DFT results

GeSi5C5Sn [P3m1], +0.8% biaxial strain in the (0001) plane
functional: SCAN
electronic DOS in a window of about ±0.4 eV centered on the Fermi energy: 0.099 states/eV per atom

cubic perovskite RbMgCl3
functional: DFT-PBEsol
ε(0): 9.6

YAu2Si2 [I4/mmm]
functional: DFT-PBEsol
electronic DOS in a window of about ±0.2 eV centered on the Fermi energy: 0.240 states/eV per atom

Ag2In2Sb [P-3m1]
functional: DFT-PBEsol
electronic DOS in a window of about ±0.2 eV centered on the Fermi energy: 0.462 states/eV per atom
elastic stiffness coefficient c11: 61.91 GPa
elastic stiffness coefficient c12: 64.72 GPa
elastic stiffness coefficient c13: 61.01 GPa
elastic stiffness coefficient c33: 60.82 GPa
elastic stiffness coefficient c44: 11.46 GPa

Ca2Ge3 [C2/m]
functional: DFT-r2SCAN
crystal density: 4.041 g cm⁻³
mean nearest-neighbour distance: 2.694 Å
cell parameter a: 6.043 Å
lattice constant b: 5.937 Å
c lattice constant: 6.878 Å
angle β between the conventional lattice vectors a and c: 97.05 °

MgTiCuPt [I-4m2], on the lattice of MgTiIrPt
functional: DFT-PBEsol
phonon-limited basal-plane resistivity at 300 K: 33.45 uOhm cm
phonon-limited resistivity along the c axis at 300 K: 47.69 uOhm cm
λe-ph: 0.392
electron mean free path λ (300 K): 3.815 nm

TiAs2O6F2 [P-3]
functional: r²SCAN+D3(BJ)
atomic volume: 13.9 Å³ per atom

Ti2SnN [P6_3/mmc]
functional: MACE-MPA-0 (machine-learned potential)
remark: without LO-TO splitting
maximum zone-center phonon frequency (no LO-TO splitting): 471 cm-1